DFT results

deprotonation of [Hf(HPO4)(OH)2(H2O)3] to [Hf(HPO4)(OH)3(H2O)2]⁻ and H⁺ in aqueous solution, ligand, in any protonation state: phosphate | DLPNO-CCSD(T)/CBS//B3LYP-D4 plus ωB97M-V/SMD solvation with no outer waters and a literature proton hydration energy (remark: the same calculation in ωB97M-V/SMD missed its lab check; the method's mean absolute error on like measurements is 4.4 log units) | −log₁₀ K_a (T = 25 °C): 4.1
the aqueous equilibrium [Co(C3H2O4)(H2O)4] ⇌ [Co(C3H2O4)(OH)(H2O)3]⁻ + H⁺, ligand, in any protonation state: malonate | PBE0-D3(BJ)/SMD//B3LYP-D4 with 12 explicit outer waters (remark: the same calculation in ωB97M-V/SMD missed its lab check; the method's mean absolute error on like measurements is 2.2 log units) | −log₁₀ K_a (T = 25 °C): 8.2
[Cr(H2O)6]²⁺ = [Cr(OH)(H2O)4]⁺ + H2O + H⁺ (aqueous) | ωB97M-V/SMD//B3LYP-D4 with no outer waters and a literature proton hydration energy (remark: this method missed its lab check; the method's mean absolute error on like measurements is 4.1 log units) | −log₁₀ K_a (T = 25 °C): 5.2 | standard reaction Gibbs energy at 25 °C: 29.4 kJ/mol
dissociation of aqueous N2H5⁺ into H⁺ and N2H4, ligand, in any protonation state: hydrazine | PBE0-D3(BJ)/SMD//B3LYP-D4 with 12 explicit outer waters (remark: the method's mean absolute error on like measurements is 1.6 log units) | −log₁₀ K_a (T = 25 °C): 5.6
[Al(OH)(H2O)5]²⁺ = [Al(OH)2(H2O)3]⁺ + H2O + H⁺ (aqueous) | PBE0-D3(BJ)/SMD//B3LYP-D4 with 12 explicit outer waters (remark: the same calculation in ωB97M-V/SMD missed its lab check; the method's mean absolute error on like measurements is 2.2 log units) | −log₁₀ K_a (T = 25 °C): 4.6
the aqueous equilibrium [NbO(O2)(OH)2(H2O)2]⁻ ⇌ [NbO(O2)(OH)3(H2O)]²⁻ + H⁺, ligand, in any protonation state: peroxide | DLPNO-CCSD(T)/CBS//B3LYP-D4 plus ωB97M-V/SMD solvation with no outer waters and a literature proton hydration energy (remark: the same calculation in ωB97M-V/SMD missed its lab check; the method's mean absolute error on like measurements is 4.4 log units) | −log₁₀ K_a (T = 25 °C): 14.1
deprotonation of [NbOF2(OH)(H2O)2] to [NbOF2(OH)2(H2O)]⁻ and H⁺ in aqueous solution | ωB97M-V/C-PCM//B3LYP-D4 with no outer waters and a literature proton hydration energy (remark: the same calculation in ωB97M-V/SMD missed its lab check) | −log₁₀ K_a (T = 25 °C): 2.0
reaction [Pb(OH)2(H2O)2](aq) ⇌ [Pb(OH)3]⁻(aq) + H2O + H⁺(aq) | PBE0-D3(BJ)/SMD//B3LYP-D4 with 12 explicit outer waters (remark: the same calculation in ωB97M-V/SMD missed its lab check; the method's mean absolute error on like measurements is 2.2 log units) | −log₁₀ K_a (T = 25 °C): 9.9
dissociation of [NiF3(H2O)3]⁻ into [NiF3(OH)(H2O)2]²⁻ and H⁺ in water | PBE0-D3(BJ)/SMD//B3LYP-D4 with 12 explicit outer waters (remark: the same calculation in ωB97M-V/SMD missed its lab check; the method's mean absolute error on like measurements is 2.2 log units; a species may have a lower form) | −log₁₀ K_a (T = 25 °C): 11.3
deprotonation of aqueous [Ru(NH3)(H2O)5]³⁺ to give [Ru(NH3)(OH)(H2O)4]²⁺ and H⁺ | r2SCAN-D4/SMD//B3LYP-D4 with 12 explicit outer waters (remark: the same calculation in ωB97M-V/SMD missed its lab check; the method's mean absolute error on like measurements is 2.6 log units) | −log₁₀ K_a (T = 25 °C): 1.2
deprotonation of aqueous [Ir(NH3)(H2O)5]³⁺ to give [Ir(NH3)(OH)(H2O)4]²⁺ and H⁺ | r2SCAN-D4/SMD//B3LYP-D4 with no outer waters and a literature proton hydration energy (remark: the same calculation in ωB97M-V/SMD missed its lab check; the method's mean absolute error on like measurements is 4.0 log units) | −log₁₀ K_a (T = 25 °C): -2.5
the aqueous equilibrium [La(H2O)9]³⁺ ⇌ [La(OH)(H2O)7]²⁺ + H2O + H⁺ | r2SCAN-D4/SMD//B3LYP-D4 with 12 explicit outer waters (remark: the same calculation in ωB97M-V/SMD missed its lab check; the method's mean absolute error on like measurements is 2.6 log units) | −log₁₀ K_a (T = 25 °C): 7.0
dissociation of [VOF4(H2O)]⁻ into [VOF4(OH)]²⁻ and H⁺ in water | LC-ωPBE-D3(BJ)/SMD//B3LYP-D4 with no outer waters and a literature proton hydration energy (remark: the same calculation in ωB97M-V/SMD missed its lab check; the method's mean absolute error on like measurements is 4.1 log units) | −log₁₀ K_a (T = 25 °C): 15.5
[Ni(NH3)2(H2O)4]2+ = [Ni(NH3)2(OH)(H2O)3]+ + H+ (aqueous) | ωB97M-V/C-PCM//B3LYP-D4 with no outer waters and a literature proton hydration energy (remark: the same calculation in ωB97M-V/SMD missed its lab check) | −log₁₀ K_a (T = 25 °C): 10.6
[Ru(H2PO4)(H2O)5]2+ = [Ru(HPO4)(H2O)5]+ + H+ (aqueous), ligand, in any protonation state: phosphate | PBE0-D3(BJ)/SMD//B3LYP-D4 with no outer waters and a literature proton hydration energy (remark: the same calculation in ωB97M-V/SMD missed its lab check; the method's mean absolute error on like measurements is 4.1 log units) | −log₁₀ K_a (T = 25 °C): -2.2
loss of H⁺ from H2S2O3 to give HS2O3⁻ in water, ligand, in any protonation state: thiosulfate | DLPNO-CCSD(T)/CBS//B3LYP-D4 plus ωB97M-V/SMD solvation with no outer waters and a literature proton hydration energy (remark: the same calculation in ωB97M-V/SMD missed its lab check; the method's mean absolute error on like measurements is 3.2 log units) | −log₁₀ K_a (T = 25 °C): -10.1